Q: What does PBEsol give for Ge2Si in P21?
A: The volume is 20 Å³ per atom.